Calculated properties

Compound; Space group; Case; Method; Average volume per atom [Å^3/atom]
MgScAg2; No. 123; -; SG4; 18.7
CaTlO6I; No. 149; -; MACE-MPA-0 (machine-learned potential); 14.7
Y2NiAl4Ge2; No. 139; (110) in-plane biaxial strain of -2.4%; PET-OMat-S (machine-learned potential); 17.9
CrIr2Sn; No. 225; -; PBEsol; 15.3